DFT results

[PBEsol + harmonic transition-state theory on rescaled r2SCAN geometries and vibrations] added sulfur atom in amorphous Ta36Si14N50, over-barrier hopping only, averaged over simulation cells (remark: not checked against measurements; a cell of the glass isn't fully settled; the settled glass's own saddles weren't calculated, which makes the barrier unsure; a most stable site has a host atom moved to another place, and a lower one may have been missed; mostly host atoms move at a saddle, so the prefactor is poor; leaves out a cell with no converged saddle; for H in metallic glasses such barriers are mostly above the measured ones; a learned potential made the glass; may be off by several orders of magnitude): log₁₀[D(25 °C)/(m²/s)] = -63.5, log₁₀[D(100 °C)/(m²/s)] = -52.1, log₁₀[D(400 °C)/(m²/s)] = -31.9
[PBEsol + harmonic transition-state theory on rescaled r2SCAN geometries and vibrations] hexagonal Pd2Si (space group P-62m, No. 189), interstitial boron diffusion, highest-D direction, nearly independent of orientation (remark: not checked against measurements): log10 diffusivity (m²/s, T = 100 °C) = -24.1, log10 diffusivity (m²/s, T = 400 °C) = -16.3, log10 diffusivity (m²/s, T = 800 °C) = -12.6, apparent activation energy of the diffusion coefficient at 400 °C = 1.30 eV, log₁₀[D₀/(m² s⁻¹)] at 400 °C = -6.5
[RPBE + harmonic transition-state theory on rescaled r2SCAN geometries and vibrations] added carbon atom in amorphous Ti42C17N41, over-barrier hopping only, averaged over simulation cells (remark: not checked against measurements; the glass itself settled at a site, which makes this unsure; a most stable site has a host atom moved to another place, and a lower one may have been missed; an unconverged hop may be higher; the glass itself settled at a saddle, which makes this unsure; one hop may have a higher saddle; exchange with the host's own atoms wasn't searched, and may be easier; for H in metallic glasses such barriers are mostly above the measured ones; a learned potential made the glass; may be off by several orders of magnitude): log₁₀[D(25 °C)/(m²/s)] = -56.0, log₁₀[D(100 °C)/(m²/s)] = -46.1, log₁₀[D(400 °C)/(m²/s)] = -28.6
[r2SCAN+rVV10 + harmonic transition-state theory on rescaled r2SCAN geometries and vibrations] orthorhombic TiSi2 (space group Cmcm, No. 63), interstitial argon diffusion, via kick-out of Si by Ar, along the fastest diffusion direction, [001] (remark: not checked against measurements; the lowest interstitial has a host atom off its site, which may take a high barrier to reach; the small cell strains the interstitial, raising its energy; the small cell strains the saddle, raising its energy; the barrier within one plane is at rougher settings; one saddle of the network is mostly a move of host atoms, with an assumed prefactor; one hop wasn't confirmed by a DFT saddle, so a barrier may be higher; a lower path may have been missed; most of the impurity would be trapped at vacancies, so a measured diffusivity would be lower; reaching this path from the most stable site may cost more): log10 diffusivity (m²/s, T = 100 °C) = -19.5, log10 diffusivity (m²/s, T = 400 °C) = -13.9, log10 diffusivity (m²/s, T = 800 °C) = -11.4, apparent activation energy of the diffusion coefficient at 400 °C = 0.92 eV, log₁₀[D₀/(m² s⁻¹)] at 400 °C = -7.1
[r2SCAN + harmonic transition-state theory] cubic IrAl (space group Pm-3m, No. 221), interstitial iodine diffusion (remark: not checked against measurements; the real crystal is probably full of vacancies, unlike this ideal one; the small cell strains the interstitial, raising its energy; the small cell strains the saddle, raising its energy; most of the impurity would be trapped at vacancies, so a measured diffusivity would be lower): log10 diffusivity (m²/s, T = 100 °C) = -23.8, log10 diffusivity (m²/s, T = 400 °C) = -16.3, log10 diffusivity (m²/s, T = 800 °C) = -12.8, apparent activation energy of the diffusion coefficient at 400 °C = 1.25 eV, log₁₀[D₀/(m² s⁻¹)] at 400 °C = -6.9
[PBEsol + harmonic transition-state theory on rescaled r2SCAN geometries and vibrations] added fluorine atom in amorphous Ta75Si25, over-barrier hopping only, averaged over simulation cells (remark: not checked against measurements; a most stable site has a host atom moved to another place, and a lower one may have been missed; for H in metallic glasses such barriers are mostly above the measured ones; a learned potential made the glass; may be off by several orders of magnitude): log₁₀[D(25 °C)/(m²/s)] = -32.5, log₁₀[D(100 °C)/(m²/s)] = -27.3, log₁₀[D(400 °C)/(m²/s)] = -18.1
[r2SCAN + harmonic transition-state theory] tetragonal TiTaN2 (space group I41/amd, No. 141), interstitial fluorine diffusion, highest-D direction, nearly independent of orientation (remark: not checked against measurements; the real crystal is probably full of vacancies, unlike this ideal one; most of the impurity would be trapped at vacancies, so a measured diffusivity would be lower): log10 diffusivity (m²/s, T = 100 °C) = -20.9, log10 diffusivity (m²/s, T = 400 °C) = -14.6, log10 diffusivity (m²/s, T = 800 °C) = -11.6, apparent activation energy of the diffusion coefficient at 400 °C = 1.05 eV, log₁₀[D₀/(m² s⁻¹)] at 400 °C = -6.7
[RPBE + harmonic transition-state theory on rescaled r2SCAN geometries and vibrations] cubic W (space group Pm-3n, No. 223), interstitial sulfur diffusion (remark: not checked against measurements; most of the impurity would be trapped at vacancies, so a measured diffusivity would be lower): log10 diffusivity (m²/s, T = 100 °C) = -17.5, log10 diffusivity (m²/s, T = 400 °C) = -12.4, log10 diffusivity (m²/s, T = 800 °C) = -10.0, apparent activation energy of the diffusion coefficient at 400 °C = 0.85 eV, log₁₀[D₀/(m² s⁻¹)] at 400 °C = -6.0
[RPBE + harmonic transition-state theory on rescaled r2SCAN geometries and vibrations] added oxygen atom in amorphous Ru46W28N26, over-barrier hopping only, averaged over simulation cells (remark: not checked against measurements; the glass itself settled at a site, which makes this unsure; a most stable site has a host atom moved to another place, and a lower one may have been missed; leaves out a cell with no converged saddle; for H in metallic glasses such barriers are mostly above the measured ones; a learned potential made the glass; may be off by several orders of magnitude): log₁₀[D(25 °C)/(m²/s)] = -40.5, log₁₀[D(100 °C)/(m²/s)] = -33.7, log₁₀[D(400 °C)/(m²/s)] = -21.7
[r2SCAN+rVV10 + harmonic transition-state theory on rescaled r2SCAN geometries and vibrations] hexagonal Ti2AlC (space group P63/mmc, No. 194), interstitial fluorine diffusion, fast-diffusion direction, parallel to the (001) plane (remark: not checked against measurements; one saddle of the network is mostly a move of host atoms, with an assumed prefactor): log10 diffusivity (m²/s, T = 100 °C) = -19.7, log10 diffusivity (m²/s, T = 400 °C) = -13.7, log10 diffusivity (m²/s, T = 800 °C) = -10.9, apparent activation energy of the diffusion coefficient at 400 °C = 1.00 eV, log₁₀[D₀/(m² s⁻¹)] at 400 °C = -6.3
[r2SCAN+rVV10 + harmonic transition-state theory on rescaled r2SCAN geometries and vibrations] tetragonal Ru2Al3 (space group I4/mmm, No. 139), interstitial helium diffusion, fast-diffusion direction, parallel to the (001) plane (remark: not checked against measurements; most of the impurity would be trapped at vacancies, so a measured diffusivity would be lower; reaching this path from the most stable site may cost more): log10 diffusivity (m²/s, T = 100 °C) = -11.8, log10 diffusivity (m²/s, T = 400 °C) = -9.3, log10 diffusivity (m²/s, T = 800 °C) = -8.1, apparent activation energy of the diffusion coefficient at 400 °C = 0.42 eV, log₁₀[D₀/(m² s⁻¹)] at 400 °C = -6.1
[r2SCAN + harmonic transition-state theory] added argon atom in amorphous Ru50Ta50, over-barrier hopping only, averaged over simulation cells (remark: not checked against measurements; a site's energy may be too low, if the glass itself settled; a most stable site has a host atom moved to another place, and a lower one may have been missed; the chain of hops may not join up in DFT; for H in metallic glasses such barriers are mostly above the measured ones; a learned potential made the glass; may be off by several orders of magnitude): log₁₀[D(25 °C)/(m²/s)] = -53.2, log₁₀[D(100 °C)/(m²/s)] = -43.9, log₁₀[D(400 °C)/(m²/s)] = -27.4
[r2SCAN+rVV10 + harmonic transition-state theory on rescaled r2SCAN geometries and vibrations] orthorhombic Mo2C (space group Pbcn, No. 60), interstitial fluorine diffusion, in the direction of most rapid transport, [001] (remark: not checked against measurements): log10 diffusivity (m²/s, T = 100 °C) = -13.1, log10 diffusivity (m²/s, T = 400 °C) = -10.5, log10 diffusivity (m²/s, T = 800 °C) = -9.3, apparent activation energy of the diffusion coefficient at 400 °C = 0.43 eV, log₁₀[D₀/(m² s⁻¹)] at 400 °C = -7.2
[r2SCAN + harmonic transition-state theory] OsAl (space group Pm-3m), He migration by the interstitial mechanism (remark: not checked against measurements; most of the impurity would be trapped at vacancies, so a measured diffusivity would be lower): log10 diffusivity (m²/s, T = 100 °C) = -15.5, log10 diffusivity (m²/s, T = 400 °C) = -11.4, log10 diffusivity (m²/s, T = 800 °C) = -9.5, apparent activation energy of the diffusion coefficient at 400 °C = 0.68 eV, log₁₀[D₀/(m² s⁻¹)] at 400 °C = -6.3